PBEsol run on As3In6P2Sb(110) surface in P2/m, 10.3 Å slab finished: work function = 4.4 eV
r2SCAN run on Au3GeSb(010) surface in P-1, 12.4 Å slab finished: work function = 4.7 eV
HSEsol run on AlPt2Y(11-20) surface in R-3m, 6.5 Å slab finished: work function = 4.2 eV
HSE12 run on ScZr8(10-10) surface in P6/mmm, 22.3 Å slab finished: work function = 4.4 eV
r2SCAN+rVV10 run on BaCoSi2(100) surface in Pmmn, 9.7 Å slab finished: work function = 3.0 eV
HSE12s run on Mo6V(10-11) surface in R-3m, 7.5 Å slab finished: work function = 4.0 eV
PBEsol run on V2RhPd2 in I4/mmm, (101) surface, 8.0 Å film finished: work function = 4.5 eV
PBEsol run on AlAu4(010) surface in Cmmm, 14.6 Å slab finished: work function = 5.2 eV
r2SCAN run on PtRu6(100) surface in C2/m, 13.3 Å slab finished: work function = 4.7 eV
PBEsol run on PScZr2(001) surface in Cmcm, 12.5 Å slab finished: work function = 3.4 eV
PBEsol run on Al3BaZn, (100) slab, thickness t ≈ 13 Å finished: work function = 3.6 eV
LDA run on WMoGe2Si2 in Amm2, (010) surface, 6.9 Å film finished: work function = 4.6 eV
TM run on FeN2(010) surface in Pnnm, 6.8 Å slab finished: work function = 4.0 eV
TASK run on Pt5Rh4(110) surface in I4/mmm, 11.6 Å slab finished: work function = 5.2 eV
HISS run on Ge2TaZr2(100) surface in P4/mbm, 10.4 Å slab finished: work function = 3.8 eV
r2SCAN run on AuBaGa2, (11-20) slab, thickness t ≈ 9 Å (ordered-cell indices), Al substitution at the outermost Ga sites finished: work function = 3.3 eV
r2SCAN run on Mg2Pd3Pt(010) surface in Cmmm, 18.2 Å slab finished: work function = 4.4 eV
PBEsol run on bcc V(111) surface, 3.4 Å slab finished: work function = 4.3 eV; vs experimental value: V (bcc, Im-3m): work function = 4.3 eV (photoelectric emission)
PBEsol run on GeSr, (001) slab, roughly 10 Å in thickness, outermost Sr sites occupied by Ca finished: work function = 3.5 eV
PBEsol run on YAu4 in C2/m, (110) surface, 10.6 Å film finished: work function = 4.8 eV
HSE06 run on AgCa2(10-10) surface in P-62m, 21.2 Å slab finished: work function = 2.7 eV
r2SCAN run on Fe8Si(101) surface in I4/mmm, 12.5 Å slab (remark: doubtful: this method may have relaxed the cell to another structure than the given one) finished: work function = 4.0 eV
LDA run on BaGePdSi2(100) surface in I4mm, 4.4 Å slab finished: work function = 3.8 eV
HSE06 run on NaNiO2(010) surface in P21/c, 7.5 Å slab finished: work function = 4.1 eV